cobalt germanide Co3Ge4 (space group C2/m), (100) face, terminated by a half-occupied layer of Co, with Ge beneath / r2SCAN / tensile surface stress τ averaged over in-plane directions: 1.7 N/m
Co3Ga2Ge (space group Cmmm), (010) surface, ending in Ga over Co / r2SCAN / tensile surface stress τ averaged over in-plane directions: 4.3 N/m
tetragonal Zr2Cu(001) surface, Zr-terminated, with Cu beneath / r2SCAN / tensile surface stress τ averaged over in-plane directions: 3.0 N/m
europium iridium aluminum silicide EuIrAl4Si2 (space group P4/mmm), (001) face, terminated by a half-occupied layer of Eu, with Si beneath / r2SCAN / tensile surface stress τ averaged over in-plane directions: 1.8 N/m
TaSi (space group Immm), (011) surface, ending in Si over Ta / r2SCAN / tensile surface stress τ averaged over in-plane directions: 2.4 N/m
C15 CaPt2 (space group Fd-3m), (100) surface, ending in half a plane of Pt over Ca / r2SCAN / tensile surface stress τ averaged over in-plane directions: 1.6 N/m
MnCo3Ga2 (space group P-3m1), (10-10) surface, ending in MnCo2Ga over Co2Ga2 / r2SCAN / tensile surface stress τ averaged over in-plane directions: 1.1 N/m
ε-Cu3Sn(130) surface (space group Cmcm), terminated by a half-occupied layer of Cu2Sn2, with Cu3Sn, 4 Cu and Cu2Sn2 beneath / r2SCAN / tensile surface stress τ averaged over in-plane directions: 1.4 N/m